hybrid DFT (HSE06) predicts that Cs2Ba2O3 (R-3m, No. 166) has a calculated VBM–CBM gap of 2.43 eV.